First-principles data

CoRh(BO3)2 (space group R-3); DFT-r2SCAN; formation energy -1.83 eV per atom
ZnIn2S4 (space group P3m1); DFT-r2SCAN; formation energy -0.76 eV per atom
LiTl2ScCl6 (space group R-3); r2SCAN+rVV10; formation energy -1.96 eV per atom
SrBi2S4 (space group R-3m); DFT-r2SCAN; formation energy -0.97 eV per atom
KTlTe2 (space group I4/mcm); r2SCAN+rVV10; formation energy -0.66 eV per atom
LaAcC4 (space group C2/m); DFT-r2SCAN; formation energy -0.28 eV per atom
LuAl3C3 (space group P6_3/mmc); r2SCAN+rVV10; formation energy -0.49 eV per atom
HfSe2 (space group R-3m); r2SCAN+D4; formation energy -1.55 eV per atom
Li4LaAsI4 (space group I4/mmm); r2SCAN+rVV10; formation energy -1.25 eV per atom
TlCu3Te3 (space group Immm); r2SCAN+rVV10; formation energy -0.14 eV per atom
Re2Al3 (space group P-3m1), non-spin-polarized; DFT-r2SCAN; formation energy -0.04 eV per atom
Ru3SnC (space group Pm-3m); DFT-r2SCAN; formation energy 0.05 eV per atom
Mo5GaGe2 (space group I4/mcm); DFT-r2SCAN; formation energy -0.14 eV per atom
AlOF (aluminium oxyfluoride) (space group Pmn2_1); DFT-r2SCAN; formation energy -3.48 eV per atom
KZn2ScTe4 (space group C2/m); DFT-r2SCAN; formation energy -0.98 eV per atom
Na5Li3Nb8O24 (space group R3), non-spin-polarized; DFT-r2SCAN; formation energy -2.75 eV per atom